We ran DFT (LDA) on the (112̄0) surface plane of GaAlNP (P3m1, no. 156) (5.2-Å-thick slab) and found that its theoretical Eg is 1.11 eV.